First-principles data

r2SCAN predicts that CaLaPd2Al4 in Amm2 has an elastic constant (C11) of 121 GPa, an elastic constant (C12) of 65.9 GPa, an elastic constant (C13) of 41.2 GPa, an elastic constant (C22) of 152 GPa, an elastic constant (C23) of 49.9 GPa and an elastic constant (C33) of 78.3 GPa.
r2SCAN+U gives Ra2CeTaO6 in C2/m an electron density of states mass of 1.3 m_e, an effective density of conduction states at 300 K of 3.8e+19 per cm³, a distance to the next conduction band of its spin of 0.01 eV, a distance to the conduction bottom of the other spin of 0.09 eV, a hole density of states mass of 33 m_e and an effective density of valence states at 300 K of 4.8e+21 per cm³.
r2SCAN gives RuSi in C2/m a states at the Fermi level of 0.44 per eV per atom.
r2SCAN predicts that TiNi4Ir in F-43m has an interband ε2 (0.5 eV) of 125, an interband ε2 (0.75 eV) of 113, an interband ε2 (1 eV) of 62, an interband ε2 (1.25 eV) of 40, an interband ε2 (1.5 eV) of 39 and an interband ε2 (2 eV) of 37.
r2SCAN gives Gd2Bi2O7 in Fd-3m an electrons per atom (filled shells, Gd 5d) of 1.1, a band centre from the Fermi level (filled shells, Gd 5d) of -3.94 eV, an electrons per atom (filled shells, Gd 4f) of 7.1, a band centre from the Fermi level (filled shells, Gd 4f) of -4.35 eV, an electrons per atom (filled shells, Bi 6s) of 1.4 and a band centre from the Fermi level (filled shells, Bi 6s) of -9.12 eV.
r2SCAN predicts that SrRuCuGe2 in I-4m2 has a quadrupole coupling size (Ru) of 63.4 MHz, a highest NQR line (Ru) of 19.0 MHz, a field gradient Vzz (Cu) of 2.33 ×10²¹ V/m², a field gradient's asymmetry (Cu) of 0.00, a quadrupole coupling size (Cu) of 12.4 MHz and a highest NQR line (Cu) of 6.20 MHz.
r2SCAN gives Y2NiPd in P21/m an interband ε2 (0.5 eV) of 48, an interband ε2 (0.75 eV) of 44, an interband ε2 (1 eV) of 31, an interband ε2 (1.25 eV) of 28, an interband ε2 (1.5 eV) of 23 and an interband ε2 (2 eV) of 17.
r2SCAN gives Sc2CSb in P63/mmc a band centre from the Fermi level (filled shells, Sb 5p) of -3.15 eV.
r2SCAN predicts that CaRuSn2 in Cmcm has a states at the Fermi level per eV per atom of its element (Ca 3d) of 0.27, a states at the Fermi level per eV per atom of its element (Ru 4d) of 0.88, a states at the Fermi level per eV per atom of its element (Sn 5s) of 0.033 and a states at the Fermi level per eV per atom of its element (Sn 5p) of 0.35.
r2SCAN predicts that ordered W0.5Mo0.5Rh3 in P-6m2 has a reflectance (450 nm) of 71 %, a reflectance (550 nm) of 67 %, a reflectance (633 nm) of 65 % and a reflectance (650 nm) of 65 %.
r2SCAN with spin–orbit coupling predicts that Y2HfO5 in P2_1/c has a valence spin splitting of 0.00 meV, a valence spin splitting coefficient α of 0.00 eV Å, a conduction spin splitting of 0.00 meV and a conduction spin splitting coefficient α of 0.00 eV Å.
r2SCAN+rVV10 gives C6H22N4O16P4Zn4 in P-1 an electrons per atom (filled shells, N 2p) of 3.8, a band centre from the valence band top (filled shells, N 2p) of -7.25 eV, an electrons per atom (filled shells, H 1s) of 0.6, a band centre from the valence band top (filled shells, H 1s) of -6.02 eV, an electrons per atom (filled shells, Zn 3d) of 9.9 and a band centre from the valence band top (filled shells, Zn 3d) of -3.86 eV.
r2SCAN+rVV10 predicts that C5H7NO5S in P2_1/c has an electron mass (along b) of 2.5 m_e and an electron mass (at 4° from a) of 37 m_e.
r2SCAN gives MoN2 in P6_3/mmc a distance to the next valence band of 0.00 eV.
r2SCAN+rVV10 gives BaAgInP2 in C2/m (remark: elastically unstable) an elastic constant (C46) of 1.4 GPa.
r2SCAN predicts that Y2MnRh4Ge3 in P-4m2 has an elastic constant (C11) of 194 GPa, an elastic constant (C12) of 119 GPa, an elastic constant (C13) of 125 GPa, an elastic constant (C33) of 193 GPa, an elastic constant (C44) of 42.1 GPa and an elastic constant (C66) of 59.1 GPa.